{"formula": "EuGe2-type barium disilicide", "case": "-1.5% biaxial strain parallel to (0001)", "xc": "PET-MAD-S 1.6 (machine-learned potential)", "min. optical phonon freq. at Γ (imag. as negative) [cm⁻¹]": 132.9}
{"formula": "rhombohedral In4Al3GaS12", "sg": "R3, rhombohedral", "xc": "SevenNet-l3i5 (machine-learned potential)", "min. optical phonon freq. at Γ (imag. as negative) [cm⁻¹]": 54.72}